Computed values

| Formula | Space group | System | Theory | Remark | Result |
|---|---|---|---|---|---|
| MgAuZn | Imma | - | PET-OMat-S (machine-learned potential) | without LO-TO splitting | top zone-centre optical mode 261 cm⁻¹ |
| orthorhombic Ti4RhCu | #65 | - | HSE06 | without LO-TO splitting | top zone-centre optical mode 337 cm⁻¹ |
| GeC | R3m | - | r2SCAN | - | unit cell dimension a 3.225 Å; lattice constant c 71.35 Å; ρ_calc 5.903 g/cc; average nearest-neighbour interatomic distance 1.976 Å; shortest distance between germanium and a neighbouring atom 1.975 Å |
| Ba3HfSnPbO9 | P3m1 | - | BLYP | - | V/N 16 Å³ per atom |
| hexagonal Pd2Ge | #189 | (0001) in-plane biaxial strain of +2% | SOGGA11 | - | V/N 16 Å³ per atom |
| tetragonal SrZrPt2 | #123 | - | r2SCAN | - | electronic density of states near the Fermi level (within about 0.2 eV) 0.523 states/eV per atom; average v_F 4.996 10⁵ m/s; isotropically averaged Drude plasma energy 4.601 eV; ab-plane unscreened plasma frequency 5.013 eV; ω_p ∥ c 3.639 eV; ρ_0λ averaged over transport directions 14.61 10⁻¹⁶ Ω m² |
| trigonal K2AgIrCl6 | #164 | uniaxial strain ε = -0.5% along [1-100] | Hartree-Fock | - | strain energy E_s 0.029 meV/atom; uniaxial stress (+ tensile, − compressive) -0.058 GPa |
| cubic AuCu4Sb | #216 | - | r²SCAN+SOC | - | V/N 14 Å³ per atom |
| orthorhombic zinc gallium oxide (ZnGa2O4) | #63 | - | PBEsol | - | reciprocal of the direction-averaged inverse hole effective mass 1.377 m_e |
| monoclinic Sc2STeSe | #10 | - | rVV10 | - | E_f -1.6 eV atom⁻¹ |
| monoclinic Al2In2PAsSb2 | #8 | uniaxial strain ε = -1% along [100] | r²SCAN+SOC | - | strain energy E_s 0.864 meV/atom; uniaxial stress (+ tensile, − compressive) -0.988 GPa |
| tetragonal Zr2As | #139 | uniaxial strain ε = -2% along [001] | r2SCAN | - | lowest optical phonon frequency at Γ (imaginary shown as negative) 94.98 cm⁻¹ |
| trigonal zinc monosulfide (ZnS) | #156 | (10-10)-plane biaxial strain: -1.5%, cell clamped out of plane | PET-OMAD-S+D3(BJ) (machine-learned potential) | - | lowest optical phonon frequency at Γ (imaginary shown as negative) 31.44 cm⁻¹ |
| tetragonal SrNi2Si2 | #139 | - | PBEsol | - | bulk modulus B 90 GPa |
| tetragonal BaCu2O2 | #141 | - | HSE06 | - | calculated minimum vertical band gap 2.610 eV |
| calcite calcium carbonate | - | (10-10)-plane biaxial strain: +2.25%, cell clamped out of plane | PBEsol | - | calculated minimum vertical band gap 5.045 eV |